- Y₃AlO₆ (R-3): DFT (r2SCAN) theoretical band-gap energy 5.1 eV
- Pb₂Cd₂SnTe₅ (R3m), (0001)-plane biaxial strain: -0.75%: WC theoretical band-gap energy 0.0 eV
- 15R-ZnS (R3m), +0.5% uniaxial strain along [1-100]: DFT (PBE) theoretical band-gap energy 2.0 eV; vs measured: unstrained ZnS (sphalerite, F-43m): band gap = 3.54 eV (298 K)
- Na₆NAs (P-6m2): PBE0 theoretical band-gap energy 0.4 eV
- rhombohedral antimony (R-3m), (11-20)-plane biaxial strain: +0.75%: DFT (PBE) theoretical band-gap energy 0.0 eV; vs measured: unstrained Sb (amorphous): band gap = 0.1 eV
- chalcopyrite CdSiAs2 (I-42d): MS2 theoretical band-gap energy 1.2 eV; vs measured: band gap = 1.55 eV (chalcopyrite, at Γ)
- tin dioxide (SnO₂) (Fd-3m), cell parameters taken from TiO₂: GW (G₀W₀@PBE) theoretical band-gap energy 6.2 eV; vs measured: unstrained SnO2 (rutile, P42/mnm): band gap = 3.5 eV
- ScGaAlN₃ (Imm2): GW (G₀W₀@PBE) theoretical band-gap energy 2.9 eV
- Sn₃S₅Se (P3m1), (0001)-plane biaxial strain: +0.75%: PBE0@PBE theoretical band-gap energy 2.2 eV
- MoS3, sheet, +1% biaxial strain in its plane: DFT (LDA) theoretical band-gap energy 0.5 eV
- WMoS₃Se (P3m1), (0001)-plane biaxial strain: -1%: GW (G₀W₀@PBEsol) theoretical band-gap energy 1.1 eV
- ordered Mg₀.₅Zn₀.₅O (P3m1), (0001)-plane biaxial strain: +1%: GLLB-SC theoretical band-gap energy 3.9 eV; vs measured: Mg0.5Zn0.5O (alloy): band gap = 4.5 eV (film, metastable solid solution)
- InGaAl₂P₃As (Amm2), Amm2-ordered, unlike-pair fraction 100%: HSE06@PBE theoretical band-gap energy 2.1 eV
- Ba3Ti2SnO9 (Cmmm), at 10 GPa: DFT (r2SCAN) theoretical band-gap energy 2.9 eV
- KLi₆BiO₆ (R-3m), +1.5% axial strain along [1-100] at fixed cross-section: HSE06@PBE theoretical band-gap energy 2.9 eV
- TaSi₄Ge₅ (Cm): DFT (PBEsol) theoretical band-gap energy 0.0 eV